Task: estimate the r²SCAN result for monoclinic Na$_{3}$InP$_{2}$ (P2$_{1}$/c).
Answer: average Bader charge of Na 0.82 e, average Bader charge of In 0.72 e and average Bader charge of P -1.59 e

Task: estimate the r²SCAN result for monoclinic Y$_{2}$S$_{3}$ (P2$_{1}$/m).
Answer: average Bader charge of Y 2.04 e and average Bader charge of S -1.36 e

Q: What does r²SCAN give for monoclinic Ba$_{3}$Bi$_{2}$(PO$_{4}$)$_{4}$ (C2/c)?
A: The average Bader charge of Ba is 1.71 e, the average Bader charge of Bi is 2.05 e, the average Bader charge of P is 3.85 e and the average Bader charge of O is -1.54 e.

Task: estimate the r²SCAN result for tetragonal YHf$_{2}$Ru$_{3}$ (P4/mmm).
Answer: average Bader charge of Y 1.51 e, average Bader charge of Hf 1.58 e and average Bader charge of Ru -1.55 e

Task: estimate the r2SCAN+rVV10 result for monoclinic FeTa$_{2}$Se$_{6}$ (C2/m).
Answer: average Bader charge of Fe 0.66 e, average Bader charge of Ta 1.77 e and average Bader charge of Se -0.70 e

Task: estimate the r2SCAN+rVV10 result for tetragonal Rb$_{4}$Pd$_{3}$Br$_{10}$ (I4/mmm).
Answer: average Bader charge of Rb 0.86 e, average Bader charge of Pd 0.55 e and average Bader charge of Br -0.51 e

Q: What does r²SCAN give for Nb2FeRuAs2 (No. 6)?
A: The average Bader charge of Nb is 1.27 e, the average Bader charge of Fe is -0.42 e, the average Bader charge of Ru is -0.77 e and the average Bader charge of As is -0.67 e.

Q: What does r²SCAN give for Ba6PtAu2In (R3)?
A: The average Bader charge of Ba is 1.09 e, the average Bader charge of Pt is -1.90 e, the average Bader charge of Au is -1.46 e and the average Bader charge of In is -1.73 e.

Q: What does r2SCAN+rVV10 give for NaInSnCl4 (P21/m)?
A: The average Bader charge of Na is 0.88 e, the average Bader charge of In is 0.78 e, the average Bader charge of Sn is 1.25 e and the average Bader charge of Cl is -0.73 e.

Task: estimate the r²SCAN result for PdPtBi (C2/m).
Answer: average Bader charge of Pd -0.17 e, average Bader charge of Pt -0.46 e and average Bader charge of Bi 0.63 e

Task: estimate the r²SCAN result for tetragonal LaCuAlGe$_{2}$ (I$\bar{4}$m2).
Answer: average Bader charge of La 1.45 e, average Bader charge of Cu -0.20 e, average Bader charge of Al 1.64 e and average Bader charge of Ge -1.44 e

Q: What does r²SCAN give for gadolinium gallium garnet (Gd$_{3}$Ga$_{5}$O$_{12}$)?
A: The average Bader charge of Gd is 2.20 e, the average Bader charge of Ga is 1.95 e and the average Bader charge of O is -1.36 e.

Task: estimate the r²SCAN result for tetragonal YZr$_{2}$Si$_{2}$ (P4/mbm).
Answer: average Bader charge of Y 1.28 e, average Bader charge of Zr 1.05 e and average Bader charge of Si -1.69 e

Q: What does r²SCAN give for orthorhombic Sc$_{2}$SbSe (Pmmn)?
A: The average Bader charge of Sc is 1.55 e, the average Bader charge of Sb is -1.63 e and the average Bader charge of Se is -1.48 e.

Task: estimate the r²SCAN result for rhombohedral La$_{3}$Ir$_{7}$Ge$_{2}$ (R$\bar{3}$m).
Answer: average Bader charge of La 1.55 e, average Bader charge of Ir -0.78 e and average Bader charge of Ge 0.41 e

Task: estimate the r²SCAN result for cubic YScMg$_{4}$ (F$\bar{4}$3m).
Answer: average Bader charge of Y 1.16 e and average Bader charge of Sc 1.03 e